Simulation summary

Ta2O5 (tantalum oxide) (space group Pm-3m) by derived from HSE06, and from the study of self-trapping (r2SCAN, with the carrier's self-interaction removed), with any spin-orbit correction => theoretical band gap, with any spin-orbit shift, less the depth of the self-trapped electron's level 2.04 eV
NaTaWO6 (space group Cc) by derived from HSE06, and from the study of self-trapping (r2SCAN, with the carrier's self-interaction removed), with any spin-orbit correction => theoretical band gap, with any spin-orbit shift, less the depth of the self-trapped electron's level 1.46 eV
BiLiMgMoO6 (space group Pnma) by derived from HSE06, and from the study of self-trapping (r2SCAN, with the carrier's self-interaction removed), with any spin-orbit correction => theoretical band gap, with any spin-orbit shift, less the depth of the self-trapped electron's level 2.27 eV
N3O13Ta7 (space group R3m) by derived from HSE06, and from the study of self-trapping (r2SCAN, with the carrier's self-interaction removed), with any spin-orbit correction => theoretical band gap, with any spin-orbit shift, less the depth of the self-trapped electron's level 2.44 eV
Ca3O6Te (space group R-3) by derived from HSE06, and from the study of self-trapping (r2SCAN, with the carrier's self-interaction removed), with any spin-orbit correction => theoretical band gap, with any spin-orbit shift, less the depth of the self-trapped electron's level 2.80 eV
TaVO5 (tantalum vanadium oxide) (space group Cmcm) by derived from HSE06, and from the study of self-trapping (r2SCAN, with the carrier's self-interaction removed), with any spin-orbit correction => theoretical band gap, with any spin-orbit shift, less the depth of the self-trapped electron's level 2.51 eV
La2O6Te (space group P21) by derived from HSE06, and from the study of self-trapping (r2SCAN, with the carrier's self-interaction removed), with any spin-orbit correction => theoretical band gap, with any spin-orbit shift, less the depth of the self-trapped electron's level 2.04 eV
NaTaTeO6 (space group P312) by derived from HSE06, and from the study of self-trapping (r2SCAN, with the carrier's self-interaction removed), with any spin-orbit correction => theoretical band gap, with any spin-orbit shift, less the depth of the self-trapped electron's level 2.61 eV
Bi2Mo3O12 (bismuth molybdenum oxide) (space group Pba2) by derived from HSE06, and from the study of self-trapping (r2SCAN, with the carrier's self-interaction removed), with any spin-orbit correction => theoretical band gap, with any spin-orbit shift, less the depth of the self-trapped electron's level 2.01 eV
CsF6NaOW (space group Cmc21) by derived from HSE06, and from the study of self-trapping (r2SCAN, with the carrier's self-interaction removed), with any spin-orbit correction => theoretical band gap, with any spin-orbit shift, less the depth of the self-trapped electron's level 4.35 eV